Calculated properties

BiIn2Ni4SbTi4 (I-4), biaxially strained by -1.5% in the (001) plane, cell otherwise fixed by HSE06 hybrid DFT → calculated band gap 0.57 eV